Simulation summary

[CCSD(T)//ωB97X-D3(BJ)] gaseous InMe2(iBu), name: isobutyldimethylindium (remark: not checked against measurements): VIE = 8.64 eV, IE_ad = 7.66 eV, electron affinity E(optimized neutral) − E(optimized anion) = 0.34 eV, vertical detachment energy (VDE) of the anion = 1.04 eV
[ωB97M-V//ωB97X-D3(BJ)] gaseous AlMe2(iPr-amd), name: (N,N'-diisopropylacetamidinato)dimethylaluminium (remark: not checked against measurements): VIE = 7.81 eV, IE_ad = 7.51 eV